Calculated properties

A (100)-oriented film of Y4ScSb5 (thickness ≈ 14 Å, indexed as {310} in the underlying cubic cell, Lu substituted for the outermost Y) was studied in rev-vdW-DF2, where its work function equals 4.4 eV.
Within AM05, orthorhombic Y4Co3Ga [Pmm2, #25] (remark: doubtful: it includes the strain energy of another functional's geometry) is found to have an E_f of -0.3 eV atom⁻¹.
Within MACE-MPA-0 (machine-learned potential), monoclinic Al6N4AsP [Cm, #8] is found to have an E_f of -1.0 eV atom⁻¹.
Si substituting for In (site 3 of 3) in In2GaN3 [P-4m2] (1 in 16) was studied in LDA, where its calculated highest occupied to lowest unoccupied eigenvalue gap equals 0.000 eV.